DFT (LDA) predicts that the trirutile Bi2MgO6 (001) surface (9.8 Å thick) (remark: doubtful: it includes the strain energy of another functional's geometry) has a surface formation energy of 2.01 J m-2.

DFT-PBEsol gives the tetragonal WCaO4 (101) surface in I4_1/a (14.2 Å thick) a surface formation energy of 0.62 J m-2.

PET-OMAD-S (machine-learned potential) gives the (100) surface of CaRh2GaGe in P4/nmm (8.3 Å film) a surface formation energy of 1.29 J m-2.

DFT-PBEsol gives the rhombohedral Sn2AuSb (10-10) surface in R-3m (7.3 Å thick) a surface formation energy of 0.45 J m-2.

PET-MAD-S 1.6 (machine-learned potential) predicts that the tetragonal Rh2IrTa3 (101) surface in P4/mmm (5.5 Å thick) has a surface formation energy of 2.87 J m-2.

PET-OMat-S (machine-learned potential) gives the hexagonal CoRu4Mo (11-20) surface in P-6m2 (5.4 Å thick) a surface formation energy of 2.79 J m-2.

DFT (r2SCAN) predicts that the tetragonal PtTi2Si2 (100) surface in P4/mbm (15.4 Å thick) has a surface formation energy of 2.11 J m-2.

PET-OMat-S (machine-learned potential) predicts that the hexagonal CuNi5 (11-20) surface in P-6m2 (6.1 Å thick) has a surface formation energy of 2.27 J m-2.

optB88-vdW gives the tetragonal Sn3Sc4Y2O2 (101) surface in I4/mmm (4.3 Å thick) (remark: doubtful: it includes the strain energy of another functional's geometry) a surface formation energy of 1.31 J m-2.

hybrid DFT (HSE06) gives the rhombohedral Pd6Ca8Sr (11-20) surface in R-3 (8.6 Å thick) (remark: doubtful: it includes the strain energy of another functional's geometry) a surface formation energy of 0.69 J m-2.

DFT (r2SCAN) gives the hexagonal Ga3RhSc3Si2 (10-10) surface in P-62m (17.0 Å thick) a surface formation energy of 1.37 J m-2.

hybrid DFT (HSE06) predicts that the rhombohedral In2Au4Sb (11-20) surface in R-3m (7.2 Å thick) (remark: doubtful: it includes the strain energy of another functional's geometry) has a surface formation energy of 0.48 J m-2.

PET-OMat-S (machine-learned potential) gives the tetragonal Co2RhFe3 (110) surface in P4/mmm (4.0 Å thick) a surface formation energy of 2.11 J m-2.

optB88-vdW predicts that the (010) surface of CsSnFBr2 in P21/m (10.9 Å film) (remark: doubtful: it includes the strain energy of another functional's geometry) has a surface formation energy of 0.38 J m-2.

hybrid DFT (HSE06) gives the orthorhombic VTi3C3 (001) surface in Cmcm (6.5 Å thick) (remark: doubtful: it includes the strain energy of another functional's geometry) a surface formation energy of 1.85 J m-2.

optPBE-vdW gives the monoclinic Sn3GaPt2Ca2 (010) surface in Cm (10.9 Å thick) (remark: doubtful: it includes the strain energy of another functional's geometry) a surface formation energy of 0.85 J m-2.

DFT (r2SCAN) gives the monoclinic BiAlCa2O6 (010) surface in P2_1/c (8.4 Å thick) a surface formation energy of 1.39 J m-2.

DFT (r2SCAN) predicts that the (100) surface of La2Pd2Te in P4/mbm (11.7 Å film) (remark: doubtful: it includes the strain energy of another functional's geometry) has a surface formation energy of 1.01 J m-2.

DFT (LDA) predicts that the tetragonal CuWTi (100) surface in P4/nmm (7.8 Å thick) (remark: doubtful: it includes the strain energy of another functional's geometry) has a surface formation energy of 3.07 J m-2.

hybrid DFT (HSE06) predicts that the orthorhombic Pd2SrSb (100) surface in Pnma (3.9 Å thick) (remark: doubtful: it includes the strain energy of another functional's geometry) has a surface formation energy of 0.88 J m-2.

DFT (LDA) gives the (110) surface of CaYRh2 in P4/mmm (7.1 Å film) (remark: doubtful: it includes the strain energy of another functional's geometry) a surface formation energy of 1.61 J m-2.

r2SCAN+SOC predicts that the tetragonal Hf5N4 (101) surface in I4/m (11.5 Å thick) (remark: doubtful: it includes the strain energy of another functional's geometry) has a surface formation energy of 2.38 J m-2.

DFT (r2SCAN) gives the (001) surface of LiUN2 in I41/amd (13.8 Å film) (remark: doubtful: it includes the strain energy of another functional's geometry) a surface formation energy of 0.82 J m-2.

DFT (r2SCAN) predicts that the tetragonal CoRuHfSc (110) surface in P4mm (4.5 Å thick) (remark: doubtful) has a surface formation energy of 2.13 J m-2.

SevenNet-l3i5 (machine-learned potential) predicts that the (100) surface of SrSnS2 in Pmn21 (6.2 Å film) has a surface formation energy of 0.61 J m-2.

DFT-PBEsol gives the (001) surface of RuSeTe in P213 (12.3 Å film) a surface formation energy of 1.10 J m-2.

DFT (LDA) predicts that the orthorhombic NiGe (010) surface (6.9 Å thick) (remark: doubtful: it includes the strain energy of another functional's geometry) has a surface formation energy of 1.80 J m-2.

PBEsol+SOC predicts that the zircon-type VTmO4 (110) surface (5.0 Å thick) has a surface formation energy of 0.76 J m-2.

rVV10 gives the monoclinic PtTe5 (100) surface in P2/m (10.2 Å thick) (remark: doubtful: it includes the strain energy of another functional's geometry) a surface formation energy of 0.42 J m-2.

DFT (r2SCAN) gives the orthorhombic MoCuO4 (110) surface in Cmcm (9.6 Å thick) a surface formation energy of 2.19 J m-2.

DFT (LDA) predicts that the orthorhombic Ge3C2 (110) surface in Imm2 (8.1 Å thick) (remark: doubtful: it includes the strain energy of another functional's geometry) has a surface formation energy of 1.94 J m-2.

hybrid DFT (HSE06) predicts that the orthorhombic PdTa4 (010) surface in Fmmm (4.5 Å thick) (remark: doubtful: it includes the strain energy of another functional's geometry) has a surface formation energy of 2.41 J m-2.